Relaxed structures from a DFT study of Fe at the coincidence interface of Ru(0001) with β-Si3N4(0001)

They can include metastable forms and reference structures, such as a clean host or a free molecule. Learned potentials proposed many of the starting structures, and made any amorphous part.

A slab (FeN96Ru150Si72, net moment 2 μB), relaxed in r2SCAN with the first 67 atoms held:
319
Lattice="13.5215 0 0 -6.7608 11.71 0 0 0 35.77" pbc="T T F"
N 11.282 1.07 15.294
N 2.063 1.39 15.295
N 6.953 1.432 15.294
N 4.525 4.998 15.295
N 0.169 5.326 15.295
N 8.827 5.316 15.28
N -2.257 8.893 15.28
N 2.044 9.211 15.294
N 6.948 9.215 15.28
Si 5.221 1.648 15.429
Si -1.186 2.462 15.429
Si 9.543 3.704 15.356
Si -1.563 5.524 15.421
Si 5.563 6.399 15.421
Si 2.723 7.604 15.429
Si 5.194 9.401 15.356
Si -1.219 10.318 15.356
Si -4.003 11.5 15.421
N 4.496 0.027 15.486
N -2.228 3.9 15.486
N 4.488 7.787 15.486
N 9.013 0.001 16.692
Si 10.805 0.17 16.692
Si 7.971 1.469 16.692
N 8.974 2.833 16.679
N 2.252 3.904 16.69
Si 8.375 6.158 16.708
N -4.508 7.808 16.66
Si -2.761 8.08 16.708
Si 7.904 9.185 16.708
Si 1.502 10.075 16.692
N -0.181 10.261 16.679
N 4.724 10.329 16.679
Si 1.597 2.174 16.758
N -0.166 2.264 16.848
N 4.882 2.631 16.848
Si 4.079 4.202 16.758
Si 1.082 5.337 16.758
N 2.041 6.818 16.848
N -2.109 6.414 16.856
N 6.606 6.427 16.856
N -4.501 10.583 16.856
Ru -3.128 5.488 18.645
Ru 6.313 7.772 18.645
Ru -3.189 10.163 18.645
Ru 2.24 0.791 18.666
Ru -0.457 0.888 18.69
Ru 6.22 3.066 18.69
Ru 9.002 3.11 18.708
Ru 4.955 5.45 18.666
Ru 7.588 5.405 18.734
Ru -0.438 5.472 18.666
Ru -1.716 7.775 18.734
Ru 0.995 7.76 18.69
Ru -0.434 10.147 18.708
Ru -5.877 10.243 18.734
Ru 4.95 10.166 18.708
Ru 4.944 0.763 18.763
Ru 3.578 3.05 18.85
Ru -1.814 3.144 18.763
Ru 0.849 3.183 18.85
Ru 2.329 5.48 18.85
Ru -4.508 7.808 18.815
Ru 3.627 7.806 18.763
Ru 7.614 0.785 18.866
Ru 10.392 0.82 18.866
Ru 2.272 10.108 18.866
Fe -0.333 7.691 6.384
N -2.204 3.951 6.504
N 4.491 7.829 6.511
N -2.258 11.674 6.509
N 11.281 1.088 6.707
N 2.043 1.417 6.714
N 6.957 1.405 6.69
N 4.477 4.989 6.693
N 8.828 5.332 6.691
N 1.768 9.016 6.726
N 6.985 9.226 6.685
Si -1.193 10.213 6.707
Si -1.469 5.587 6.757
N 0.214 5.738 6.768
N -1.981 8.722 6.768
Si 5.372 1.415 6.937
Si 9.616 3.954 6.931
Si 5.32 6.327 6.945
Si 5.407 9.264 6.935
Si 2.837 0.044 6.958
Si 12.079 2.458 6.958
Si 2.814 7.803 6.996
Si 10.766 0.196 8.037
Si 7.976 1.408 8.024
N 2.229 3.921 8.041
Si 3.994 4.093 8.039
Si 8.316 6.2 8.035
N -4.499 7.822 8.044
Si 7.988 9.239 8.043
N 2.26 11.675 8.023
Si 1.537 2.297 8.052
N 4.689 2.443 8.136
N 9.073 2.84 8.122
Si 1.223 5.365 8.094
N 6.53 6.43 8.142
Si -2.751 7.975 8.103
Si 1.497 10.079 8.067
N 4.673 10.233 8.127
N -4.434 10.64 8.149
N -0.229 2.567 8.155
N -2.114 6.329 8.212
N 2.378 6.715 8.22
N -0.228 10.366 8.174
N 4.503 0.023 9.559
N 11.301 0.997 9.56
N 1.974 1.43 9.57
N 7.012 1.48 9.554
Si 5.251 1.634 9.611
Si -1.222 2.457 9.623
Si 9.485 3.727 9.598
N 11.256 3.889 9.566
N 4.538 4.901 9.564
N 8.733 5.329 9.556
N 0.237 5.374 9.581
Si -1.531 5.51 9.618
Si 5.55 6.346 9.618
N 4.527 7.809 9.567
N -2.24 8.834 9.576
N 1.996 9.223 9.572
N 7.01 9.293 9.554
Si 5.254 9.431 9.608
Si -1.225 10.282 9.585
Si -4.021 11.546 9.62
Si 2.761 7.635 9.663
N 9.013 0 11.003
Si 10.769 0.186 11
Si 7.973 1.429 10.997
Si 1.533 2.291 11.011
N -0.229 2.469 11.049
N 4.743 2.479 11.044
N 9.007 2.866 11.024
N 2.254 3.904 11.012
Si 4.011 4.088 11.008
Si 1.213 5.328 11.02
Si 8.297 6.195 10.995
N 6.534 6.367 11.045
N -4.508 7.807 10.996
Si -2.749 7.99 11.005
Si 7.983 9.239 10.996
Si 1.528 10.098 11.004
N -0.233 10.278 11.023
N 4.738 10.28 11.024
N -4.511 10.679 11.045
N -2.022 6.374 11.054
N 2.254 6.764 11.069
N 11.287 1.03 12.446
N 6.984 1.455 12.445
N 8.772 5.326 12.438
N -2.239 8.839 12.445
N 2.006 9.226 12.45
N 6.987 9.258 12.436
N 4.503 0.004 12.497
N 2.01 1.423 12.456
Si 5.224 1.619 12.496
Si -1.213 2.475 12.5
Si 9.512 3.718 12.464
N -2.252 3.905 12.5
N 4.524 4.936 12.454
N 0.224 5.353 12.462
Si -1.537 5.52 12.499
Si 5.546 6.377 12.496
Si 2.746 7.621 12.514
N 4.506 7.805 12.499
Si 5.225 9.42 12.467
Si -1.216 10.284 12.463
Si -4.012 11.527 12.496
N 9.013 0.002 13.912
Si 10.775 0.183 13.88
Si 7.974 1.438 13.879
Si 1.538 2.287 13.894
N -0.219 2.463 13.942
N 4.737 2.485 13.94
N 9.018 2.868 13.892
N 2.254 3.904 13.92
Si 4.013 4.094 13.893
Si 1.209 5.33 13.897
Si 8.297 6.195 13.871
N -2.031 6.381 13.943
N 6.539 6.375 13.938
N 2.24 6.764 13.949
N -4.508 7.807 13.893
Si -2.753 7.992 13.874
Si 7.976 9.235 13.871
Si 1.526 10.095 13.883
N -0.233 10.283 13.894
N 4.733 10.274 13.892
N -4.512 10.668 13.938
Ru 0.914 1.538 20.808
Ru 3.59 1.502 20.829
Ru 6.286 1.565 20.815
Ru 11.733 1.576 20.816
Ru -0.495 3.942 20.829
Ru 4.968 3.925 20.808
Ru 7.649 3.887 20.795
Ru 10.34 3.92 20.769
Ru 0.873 6.242 20.806
Ru 9.008 6.202 20.791
Ru 3.66 6.261 20.828
Ru -3.118 8.603 20.791
Ru -0.434 8.584 20.795
Ru 2.259 8.562 20.817
Ru 4.985 8.6 20.769
Ru 7.627 8.61 20.791
Ru -1.807 10.896 20.767
Ru 6.304 10.945 20.794
Ru 8.99 1.58 20.888
Ru 2.252 3.901 20.854
Ru -1.828 6.235 20.871
Ru 6.312 6.271 20.871
Ru -4.489 10.912 20.87
Ru 0.894 10.898 20.888
Ru 3.634 10.936 20.889
Ru 2.248 0.774 22.945
Ru 0.883 3.118 22.949
Ru 3.617 3.111 22.948
Ru -0.456 5.471 22.944
Ru 2.256 5.483 22.948
Ru 4.964 5.465 22.944
Ru 7.664 5.461 22.939
Ru 10.348 5.46 22.947
Ru -1.802 7.811 22.94
Ru 6.311 7.824 22.947
Ru -3.144 10.14 22.947
Ru 7.656 10.149 22.94
Ru 4.962 0.764 22.965
Ru 7.645 0.776 22.958
Ru 10.369 0.796 22.958
Ru 13.065 0.784 22.954
Ru 6.306 3.118 22.953
Ru 9.012 3.144 22.954
Ru 11.701 3.128 22.964
Ru 0.906 7.809 22.953
Ru 3.616 7.819 22.965
Ru 9.013 7.807 22.959
Ru -0.471 10.138 22.954
Ru 2.265 10.14 22.957
Ru 4.976 10.14 22.955
Ru 0.903 1.561 25.111
Ru 3.601 1.559 25.109
Ru 6.306 1.563 25.115
Ru 9.011 1.56 25.114
Ru 11.722 1.56 25.116
Ru -0.451 3.904 25.109
Ru 2.252 3.901 25.088
Ru 4.954 3.903 25.111
Ru 7.659 3.904 25.107
Ru 10.361 3.905 25.112
Ru -1.807 6.244 25.115
Ru 0.899 6.24 25.111
Ru 3.606 6.24 25.11
Ru 6.31 6.246 25.114
Ru 9.01 6.243 25.103
Ru -3.155 8.584 25.102
Ru -0.453 8.583 25.107
Ru 2.25 8.58 25.114
Ru 4.961 8.587 25.113
Ru 7.661 8.587 25.102
Ru -4.507 10.924 25.116
Ru -1.806 10.922 25.113
Ru 0.901 10.925 25.115
Ru 3.605 10.928 25.116
Ru 6.311 10.928 25.109
Ru -0.449 0.778 27.248
Ru 2.252 0.778 27.237
Ru 4.955 0.776 27.25
Ru 7.661 0.777 27.24
Ru 10.365 0.777 27.241
Ru 0.9 3.12 27.241
Ru 3.604 3.118 27.241
Ru 6.307 3.121 27.248
Ru 9.011 3.121 27.241
Ru -0.453 5.46 27.237
Ru 2.253 5.461 27.24
Ru 4.956 5.461 27.236
Ru 7.662 5.463 27.239
Ru 10.362 5.463 27.242
Ru -1.807 7.804 27.24
Ru 0.898 7.801 27.249
Ru 6.311 7.804 27.242
Ru -3.157 10.142 27.242
Ru -0.452 10.143 27.241
Ru 2.252 10.145 27.242
Ru 4.958 10.146 27.241
Ru 7.661 10.143 27.24
Ru 11.716 3.121 27.251
Ru 3.606 7.803 27.251
Ru 9.013 7.803 27.253
Ru 0.899 1.561 29.289
Ru 3.605 1.556 29.288
Ru 6.309 1.559 29.288
Ru 9.012 1.557 29.288
Ru 11.718 1.556 29.288
Ru -0.453 3.899 29.288
Ru 2.253 3.899 29.281
Ru 4.953 3.897 29.288
Ru 7.662 3.9 29.287
Ru 10.363 3.902 29.288
Ru -1.803 6.241 29.293
Ru 0.903 6.24 29.288
Ru 3.604 6.242 29.288
Ru 6.307 6.241 29.293
Ru 9.012 6.241 29.29
Ru -3.156 8.583 29.29
Ru -0.454 8.584 29.288
Ru 2.25 8.581 29.288
Ru 4.96 8.585 29.288
Ru 7.66 8.583 29.29
Ru -4.509 10.927 29.294
Ru -1.806 10.923 29.288
Ru 0.901 10.926 29.288
Ru 3.603 10.927 29.289
Ru 6.31 10.923 29.287

A slab (FeN96Ru150Si72, net moment 3.3 μB), relaxed in r2SCAN with the first 67 atoms held:
319
Lattice="13.5215 0 0 -6.7608 11.71 0 0 0 35.77" pbc="T T F"
N 11.282 1.07 15.294
N 2.063 1.39 15.295
N 6.953 1.432 15.294
N 4.525 4.998 15.295
N 0.169 5.326 15.295
N 8.827 5.316 15.28
N -2.257 8.893 15.28
N 2.044 9.211 15.294
N 6.948 9.215 15.28
Si 5.221 1.648 15.429
Si -1.186 2.462 15.429
Si 9.543 3.704 15.356
Si -1.563 5.524 15.421
Si 5.563 6.399 15.421
Si 2.723 7.604 15.429
Si 5.194 9.401 15.356
Si -1.219 10.318 15.356
Si -4.003 11.5 15.421
N 4.496 0.027 15.486
N -2.228 3.9 15.486
N 4.488 7.787 15.486
N 9.013 0.001 16.692
Si 10.805 0.17 16.692
Si 7.971 1.469 16.692
N 8.974 2.833 16.679
N 2.252 3.904 16.69
Si 8.375 6.158 16.708
N -4.508 7.808 16.66
Si -2.761 8.08 16.708
Si 7.904 9.185 16.708
Si 1.502 10.075 16.692
N -0.181 10.261 16.679
N 4.724 10.329 16.679
Si 1.597 2.174 16.758
N -0.166 2.264 16.848
N 4.882 2.631 16.848
Si 4.079 4.202 16.758
Si 1.082 5.337 16.758
N 2.041 6.818 16.848
N -2.109 6.414 16.856
N 6.606 6.427 16.856
N -4.501 10.583 16.856
Ru -3.128 5.488 18.645
Ru 6.313 7.772 18.645
Ru -3.189 10.163 18.645
Ru 2.24 0.791 18.666
Ru -0.457 0.888 18.69
Ru 6.22 3.066 18.69
Ru 9.002 3.11 18.708
Ru 4.955 5.45 18.666
Ru 7.588 5.405 18.734
Ru -0.438 5.472 18.666
Ru -1.716 7.775 18.734
Ru 0.995 7.76 18.69
Ru -0.434 10.147 18.708
Ru -5.877 10.243 18.734
Ru 4.95 10.166 18.708
Ru 4.944 0.763 18.763
Ru 3.578 3.05 18.85
Ru -1.814 3.144 18.763
Ru 0.849 3.183 18.85
Ru 2.329 5.48 18.85
Ru -4.508 7.808 18.815
Ru 3.627 7.806 18.763
Ru 7.614 0.785 18.866
Ru 10.392 0.82 18.866
Ru 2.272 10.108 18.866
N 4.504 0.002 6.499
N -2.253 3.906 6.499
N 4.506 7.806 6.499
N 11.256 1.064 6.7
N 2.05 1.436 6.706
N 6.972 1.412 6.7
N 4.491 4.964 6.706
N 0.216 5.314 6.706
N 8.81 5.338 6.694
N -2.268 8.867 6.694
N 2.051 9.238 6.7
N 6.976 9.219 6.694
Si 2.809 0.046 6.944
Si 5.39 1.45 6.945
Si 12.079 2.415 6.945
Si 9.57 3.949 6.933
Si -1.367 5.352 6.944
Si 5.316 6.316 6.944
Si 2.81 7.849 6.945
Si 5.393 9.256 6.933
Si -1.444 10.22 6.933
Si 10.762 0.187 8.049
Si 7.977 1.423 8.049
Si 8.298 6.202 8.046
Si -2.76 7.992 8.046
Si 7.98 9.23 8.046
Si 1.539 10.104 8.049
N 9.013 0.001 8.078
Si 1.538 2.299 8.058
N 9.059 2.851 8.14
N 2.252 3.905 8.087
Si 4 4.089 8.058
Si 1.219 5.327 8.058
N -4.508 7.808 8.072
N 4.697 10.246 8.14
N -0.239 10.326 8.14
N 4.696 2.439 8.154
N -0.238 2.521 8.154
N -2.063 6.343 8.151
N 6.522 6.423 8.151
N 2.299 6.754 8.154
N -4.462 10.658 8.151
N 4.505 0.001 9.553
N 11.295 1.003 9.569
N 1.978 1.429 9.576
N 7.005 1.476 9.569
Si 5.247 1.623 9.623
Si -1.221 2.452 9.623
Si 9.491 3.737 9.606
N -2.255 3.905 9.552
N 4.534 4.905 9.576
N 8.739 5.332 9.562
N 0.245 5.38 9.576
Si -1.512 5.526 9.621
Si 5.539 6.354 9.621
Si 2.731 7.639 9.623
N 4.506 7.807 9.552
N -2.227 8.808 9.563
N 1.98 9.235 9.569
N 7.006 9.283 9.562
Si 5.249 9.43 9.606
Si -1.222 10.257 9.606
Si -4.031 11.544 9.621
N 9.013 0.001 11.019
Si 10.769 0.186 11.005
Si 7.976 1.429 11.005
Si 1.534 2.293 11.014
N -0.229 2.47 11.05
N 4.735 2.473 11.05
N 9.012 2.868 11.027
N 2.252 3.905 11.025
Si 4.007 4.088 11.014
Si 1.216 5.333 11.014
Si 8.294 6.198 10.998
N -2.024 6.376 11.046
N 6.531 6.373 11.046
N 2.251 6.771 11.05
N -4.508 7.808 11.005
Si -2.754 7.99 10.998
Si 7.979 9.236 10.998
Si 1.534 10.099 11.005
N -0.229 10.277 11.027
N 4.735 10.279 11.027
N -4.51 10.675 11.046
N 11.289 1.031 12.45
N 6.984 1.457 12.45
N 8.771 5.327 12.44
N -2.239 8.838 12.44
N 2.006 9.225 12.45
N 6.986 9.258 12.44
N 4.503 0.003 12.497
N 2.009 1.422 12.458
Si 5.223 1.619 12.501
Si -1.212 2.475 12.501
Si 9.512 3.72 12.467
N -2.252 3.906 12.497
N 4.524 4.935 12.458
N 0.224 5.357 12.458
Si -1.535 5.52 12.497
Si 5.545 6.377 12.497
Si 2.747 7.62 12.501
N 4.506 7.804 12.497
Si 5.224 9.419 12.467
Si -1.218 10.284 12.467
Si -4.014 11.527 12.497
N 9.013 0.001 13.916
Si 10.776 0.182 13.882
Si 7.975 1.437 13.882
Si 1.538 2.287 13.895
N -0.219 2.464 13.943
N 4.735 2.485 13.943
N 9.019 2.868 13.894
N 2.252 3.905 13.923
Si 4.011 4.094 13.895
Si 1.209 5.333 13.895
Si 8.296 6.196 13.872
N -2.031 6.381 13.94
N 6.539 6.376 13.94
N 2.241 6.765 13.943
N -4.508 7.808 13.895
Si -2.754 7.993 13.873
Si 7.975 9.235 13.872
Si 1.528 10.094 13.882
N -0.233 10.283 13.894
N 4.732 10.273 13.894
N -4.511 10.667 13.939
Ru 0.915 1.539 20.809
Ru 3.59 1.503 20.829
Ru 6.286 1.565 20.815
Ru 11.732 1.576 20.818
Ru -0.495 3.943 20.828
Ru 4.968 3.925 20.808
Ru 7.648 3.887 20.796
Ru 10.339 3.919 20.769
Ru 0.873 6.242 20.806
Ru 9.008 6.202 20.79
Ru 3.661 6.261 20.828
Ru -3.118 8.603 20.79
Ru -0.434 8.584 20.795
Ru 2.259 8.562 20.817
Ru 4.986 8.6 20.77
Ru 7.626 8.609 20.791
Ru -1.807 10.896 20.767
Ru 6.304 10.944 20.795
Ru 8.991 1.58 20.888
Ru 2.252 3.901 20.854
Ru -1.828 6.234 20.87
Ru 6.312 6.27 20.872
Ru -4.49 10.912 20.87
Ru 0.894 10.898 20.887
Ru 3.634 10.936 20.889
Ru 2.247 0.774 22.945
Ru 3.617 3.111 22.949
Ru -0.456 5.473 22.943
Ru 2.256 5.483 22.946
Ru 4.963 5.465 22.944
Ru 7.665 5.461 22.94
Ru 10.349 5.46 22.945
Ru -1.802 7.811 22.939
Ru 6.312 7.825 22.948
Ru -3.143 10.139 22.945
Ru 7.655 10.15 22.942
Ru 4.962 0.764 22.963
Ru 7.645 0.777 22.957
Ru 10.37 0.797 22.96
Ru 13.066 0.784 22.955
Ru 0.883 3.116 22.95
Ru 6.306 3.117 22.953
Ru 9.012 3.144 22.954
Ru 11.701 3.127 22.966
Ru -4.508 7.807 22.957
Ru 0.906 7.808 22.952
Ru 3.616 7.819 22.963
Ru -0.471 10.138 22.953
Ru 2.264 10.14 22.956
Ru 4.977 10.141 22.956
Ru 0.904 1.561 25.122
Ru 3.602 1.559 25.11
Ru 6.306 1.562 25.113
Ru 9.011 1.561 25.115
Ru 11.721 1.56 25.126
Ru -0.451 3.904 25.102
Ru 2.253 3.901 25.09
Ru 4.954 3.903 25.11
Ru 7.659 3.904 25.107
Ru 10.361 3.905 25.113
Ru -1.807 6.244 25.114
Ru 0.899 6.24 25.111
Ru 3.607 6.24 25.109
Ru 6.31 6.245 25.114
Ru 9.01 6.242 25.102
Ru -3.154 8.583 25.101
Ru -0.453 8.583 25.107
Ru 2.25 8.579 25.113
Ru 4.961 8.586 25.114
Ru 7.661 8.586 25.104
Ru -4.506 10.923 25.109
Ru -1.806 10.921 25.112
Ru 0.901 10.924 25.114
Ru 3.604 10.927 25.109
Ru 6.311 10.926 25.12
Ru 2.26 0.772 27.227
Ru 4.957 0.775 27.25
Ru 7.659 0.777 27.24
Ru 10.357 0.772 27.232
Ru -1.804 3.129 27.241
Ru 0.898 3.129 27.232
Ru 3.604 3.117 27.238
Ru 6.307 3.12 27.249
Ru 9.01 3.12 27.238
Ru -0.452 5.463 27.241
Ru 2.254 5.463 27.24
Ru 4.955 5.461 27.237
Ru 7.663 5.462 27.24
Ru 10.362 5.465 27.242
Ru -1.807 7.804 27.243
Ru 6.311 7.803 27.239
Ru -5.851 10.137 27.23
Ru -3.156 10.14 27.247
Ru -0.452 10.143 27.244
Ru 2.251 10.143 27.246
Ru 4.95 10.142 27.232
Ru -0.449 0.777 27.256
Ru 0.899 7.801 27.252
Ru 3.605 7.8 27.251
Ru 9.014 7.8 27.253
Ru 0.952 1.589 29.311
Ru 3.602 1.556 29.288
Ru 6.309 1.559 29.29
Ru 9.015 1.556 29.288
Ru 11.666 1.586 29.309
Ru -0.453 3.906 29.295
Ru 2.253 3.895 29.28
Ru 4.956 3.897 29.286
Ru 7.659 3.9 29.285
Ru 10.363 3.897 29.287
Ru -1.805 6.24 29.295
Ru 0.906 6.239 29.291
Ru 3.604 6.241 29.291
Ru 6.307 6.236 29.291
Ru 9.013 6.241 29.292
Ru -3.157 8.579 29.292
Ru -0.454 8.585 29.29
Ru 2.251 8.577 29.29
Ru 4.963 8.584 29.289
Ru 7.657 8.583 29.29
Ru -4.502 10.926 29.301
Ru -1.806 10.923 29.29
Ru 0.901 10.926 29.291
Ru 3.597 10.925 29.296
Ru 6.311 10.858 29.31
Fe 13.069 0.77 31.121

A slab (FeN96Ru150Si72, net moment 3.8 μB), relaxed in r2SCAN with the first 67 atoms held:
319
Lattice="13.5215 0 0 -6.7608 11.71 0 0 0 35.77" pbc="T T F"
N 11.282 1.07 15.294
N 2.063 1.39 15.295
N 6.953 1.432 15.294
N 4.525 4.998 15.295
N 0.169 5.326 15.295
N 8.827 5.316 15.28
N -2.257 8.893 15.28
N 2.044 9.211 15.294
N 6.948 9.215 15.28
Si 5.221 1.648 15.429
Si -1.186 2.462 15.429
Si 9.543 3.704 15.356
Si -1.563 5.524 15.421
Si 5.563 6.399 15.421
Si 2.723 7.604 15.429
Si 5.194 9.401 15.356
Si -1.219 10.318 15.356
Si -4.003 11.5 15.421
N 4.496 0.027 15.486
N -2.228 3.9 15.486
N 4.488 7.787 15.486
N 9.013 0.001 16.692
Si 10.805 0.17 16.692
Si 7.971 1.469 16.692
N 8.974 2.833 16.679
N 2.252 3.904 16.69
Si 8.375 6.158 16.708
N -4.508 7.808 16.66
Si -2.761 8.08 16.708
Si 7.904 9.185 16.708
Si 1.502 10.075 16.692
N -0.181 10.261 16.679
N 4.724 10.329 16.679
Si 1.597 2.174 16.758
N -0.166 2.264 16.848
N 4.882 2.631 16.848
Si 4.079 4.202 16.758
Si 1.082 5.337 16.758
N 2.041 6.818 16.848
N -2.109 6.414 16.856
N 6.606 6.427 16.856
N -4.501 10.583 16.856
Ru -3.128 5.488 18.645
Ru 6.313 7.772 18.645
Ru -3.189 10.163 18.645
Ru 2.24 0.791 18.666
Ru -0.457 0.888 18.69
Ru 6.22 3.066 18.69
Ru 9.002 3.11 18.708
Ru 4.955 5.45 18.666
Ru 7.588 5.405 18.734
Ru -0.438 5.472 18.666
Ru -1.716 7.775 18.734
Ru 0.995 7.76 18.69
Ru -0.434 10.147 18.708
Ru -5.877 10.243 18.734
Ru 4.95 10.166 18.708
Ru 4.944 0.763 18.763
Ru 3.578 3.05 18.85
Ru -1.814 3.144 18.763
Ru 0.849 3.183 18.85
Ru 2.329 5.48 18.85
Ru -4.508 7.808 18.815
Ru 3.627 7.806 18.763
Ru 7.614 0.785 18.866
Ru 10.392 0.82 18.866
Ru 2.272 10.108 18.866
Fe 3.42 10.973 5.896
N 4.485 0.006 6.497
N 11.229 3.864 6.491
N 4.523 7.832 6.498
Si 5.316 9.554 6.639
N 11.175 0.985 6.686
N 2.037 1.44 6.691
N 6.959 1.405 6.695
N 4.503 4.991 6.722
N 0.181 5.288 6.689
N 8.795 5.355 6.686
N -2.269 8.861 6.685
N 6.94 9.299 6.696
N 2.183 9.378 6.676
Si 2.776 0.038 6.939
Si 5.37 1.45 6.946
Si 12.016 2.368 6.933
Si 9.532 3.96 6.934
Si -1.399 5.324 6.944
Si 2.883 7.895 6.921
Si -1.472 10.225 6.934
Si 5.3 6.369 6.959
N 9.009 0.021 8.044
Si 1.524 2.301 8.042
Si 1.202 5.349 8.03
Si 8.278 6.221 8.045
Si -2.783 7.993 8.036
Si 7.928 9.233 8.018
Si 7.951 1.453 8.056
N -0.287 2.464 8.123
N 9.047 2.857 8.141
N 2.233 3.92 8.068
Si 3.995 4.108 8.051
N -2.082 6.336 8.138
N 2.234 6.834 8.103
N 9 7.817 8.057
Si 1.522 10.124 8.088
N -0.242 10.315 8.127
Si 10.789 0.153 8.178
N 4.689 2.446 8.151
N 6.518 6.43 8.161
N 4.736 10.285 8.213
N -4.467 10.657 8.152
N 4.504 0.001 9.543
N -2.26 3.918 9.543
N 11.276 1.04 9.608
N 1.97 1.437 9.563
N 6.999 1.478 9.568
Si 5.234 1.626 9.623
Si -1.228 2.475 9.631
Si 9.484 3.752 9.611
N 4.517 4.912 9.576
N 8.734 5.339 9.558
N 0.24 5.387 9.558
Si -1.517 5.54 9.614
Si 5.532 6.36 9.621
Si 2.728 7.645 9.611
N 4.49 7.801 9.555
N -2.23 8.804 9.554
N 1.97 9.246 9.56
N 7.01 9.262 9.569
Si 5.264 9.419 9.59
Si -1.233 10.252 9.608
Si -4.042 11.542 9.613
N 9.013 0.003 11.002
Si 10.776 0.172 11.036
Si 7.975 1.435 11.008
Si 1.534 2.297 11.01
N -0.23 2.482 11.044
N 4.73 2.475 11.047
N 9.008 2.873 11.024
N 2.247 3.909 11.015
Si 4.001 4.093 11.014
Si 1.21 5.336 11.004
Si 8.288 6.202 10.999
N -2.023 6.38 11.041
N 6.526 6.369 11.046
N 2.237 6.778 11.033
N -4.507 7.806 11.004
Si -2.759 7.99 10.998
Si 7.977 9.233 10.994
Si 1.528 10.102 11.012
N -0.233 10.277 11.021
N 4.742 10.274 11.034
N -4.512 10.678 11.042
N 6.983 1.457 12.447
N 8.769 5.329 12.438
N -2.239 8.839 12.437
N 2.004 9.226 12.445
N 6.989 9.255 12.441
N 4.501 0.005 12.49
N 11.291 1.033 12.46
N 2.006 1.424 12.452
Si 5.22 1.62 12.501
Si -1.213 2.479 12.504
Si 9.509 3.724 12.469
N -2.254 3.908 12.489
N 4.519 4.936 12.457
N 0.222 5.357 12.45
Si -1.536 5.523 12.495
Si 5.544 6.377 12.498
Si 2.747 7.618 12.495
N 4.504 7.802 12.496
Si 5.227 9.418 12.468
Si -1.222 10.285 12.468
Si -4.017 11.527 12.494
N 9.013 0 13.907
Si 10.777 0.178 13.891
Si 7.975 1.437 13.884
Si 1.539 2.288 13.896
N -0.218 2.467 13.94
N 4.735 2.485 13.94
N 9.018 2.868 13.891
N 2.251 3.905 13.917
Si 4.009 4.096 13.897
Si 1.207 5.333 13.893
Si 8.296 6.197 13.875
N -2.03 6.381 13.935
N 6.538 6.375 13.938
N 2.238 6.766 13.936
N -4.507 7.808 13.893
Si -2.754 7.994 13.874
Si 7.975 9.235 13.874
Si 1.528 10.093 13.884
N -0.233 10.283 13.89
N 4.732 10.271 13.894
N -4.511 10.668 13.936
Ru 0.914 1.538 20.807
Ru 3.591 1.502 20.829
Ru 6.286 1.565 20.815
Ru 11.733 1.575 20.816
Ru -0.495 3.942 20.829
Ru 4.968 3.925 20.808
Ru 7.648 3.887 20.795
Ru 10.34 3.919 20.768
Ru 0.873 6.241 20.807
Ru 9.008 6.202 20.79
Ru 3.661 6.261 20.828
Ru -3.118 8.603 20.791
Ru -0.434 8.583 20.794
Ru 2.259 8.562 20.817
Ru 4.985 8.599 20.769
Ru 7.627 8.61 20.791
Ru -1.807 10.896 20.767
Ru 6.304 10.945 20.793
Ru 8.991 1.58 20.888
Ru 2.252 3.901 20.853
Ru -1.828 6.235 20.871
Ru 6.312 6.27 20.871
Ru -4.489 10.912 20.871
Ru 0.894 10.898 20.888
Ru 3.634 10.936 20.889
Ru 2.248 0.773 22.945
Ru 0.883 3.117 22.949
Ru 3.617 3.111 22.948
Ru -0.456 5.471 22.944
Ru 2.256 5.482 22.948
Ru 4.964 5.465 22.944
Ru 7.664 5.461 22.939
Ru 10.348 5.459 22.946
Ru -1.802 7.811 22.94
Ru 6.311 7.824 22.947
Ru -3.144 10.14 22.947
Ru 7.656 10.149 22.941
Ru 4.962 0.764 22.965
Ru 7.645 0.776 22.958
Ru 10.369 0.796 22.958
Ru 13.065 0.784 22.954
Ru 6.306 3.118 22.953
Ru 9.012 3.144 22.954
Ru 11.701 3.127 22.964
Ru 0.906 7.808 22.953
Ru 3.616 7.818 22.965
Ru 9.013 7.807 22.959
Ru -0.471 10.137 22.955
Ru 2.265 10.14 22.957
Ru 4.976 10.14 22.955
Ru 0.903 1.561 25.111
Ru 3.601 1.559 25.109
Ru 6.306 1.562 25.114
Ru 9.011 1.56 25.114
Ru 11.722 1.56 25.115
Ru -0.451 3.903 25.109
Ru 2.252 3.901 25.088
Ru 4.954 3.903 25.111
Ru 7.659 3.904 25.107
Ru 10.362 3.905 25.112
Ru -1.807 6.243 25.115
Ru 0.899 6.24 25.111
Ru 3.606 6.24 25.11
Ru 6.31 6.246 25.114
Ru 9.01 6.242 25.103
Ru -3.155 8.584 25.102
Ru -0.453 8.583 25.107
Ru 2.251 8.579 25.114
Ru 4.961 8.587 25.113
Ru 7.661 8.587 25.102
Ru -4.507 10.924 25.116
Ru -1.806 10.922 25.113
Ru 0.901 10.925 25.115
Ru 3.605 10.927 25.116
Ru 6.312 10.928 25.109
Ru -0.449 0.777 27.248
Ru 2.252 0.777 27.237
Ru 4.955 0.776 27.25
Ru 7.661 0.777 27.24
Ru 10.365 0.777 27.241
Ru 0.9 3.119 27.241
Ru 3.604 3.118 27.241
Ru 6.307 3.121 27.248
Ru 9.011 3.121 27.241
Ru -0.453 5.46 27.237
Ru 2.253 5.461 27.24
Ru 4.956 5.461 27.236
Ru 7.662 5.463 27.239
Ru 10.363 5.463 27.242
Ru -1.807 7.803 27.24
Ru 0.898 7.801 27.249
Ru 6.311 7.804 27.242
Ru -3.157 10.142 27.242
Ru -0.452 10.142 27.241
Ru 2.252 10.144 27.242
Ru 4.958 10.146 27.241
Ru 7.661 10.142 27.24
Ru 11.717 3.121 27.251
Ru 3.606 7.802 27.251
Ru 9.013 7.803 27.253
Ru 0.899 1.561 29.289
Ru 3.605 1.556 29.288
Ru 6.309 1.559 29.288
Ru 9.012 1.557 29.288
Ru 11.718 1.556 29.288
Ru -0.453 3.898 29.288
Ru 2.253 3.899 29.281
Ru 4.953 3.897 29.288
Ru 7.662 3.9 29.287
Ru 10.363 3.901 29.288
Ru -1.803 6.241 29.293
Ru 0.903 6.24 29.288
Ru 3.604 6.242 29.288
Ru 6.307 6.24 29.293
Ru 9.012 6.241 29.29
Ru -3.156 8.583 29.29
Ru -0.454 8.584 29.288
Ru 2.25 8.581 29.288
Ru 4.96 8.584 29.288
Ru 7.66 8.583 29.29
Ru -4.509 10.927 29.294
Ru -1.806 10.922 29.288
Ru 0.901 10.926 29.288
Ru 3.603 10.926 29.289
Ru 6.31 10.923 29.287
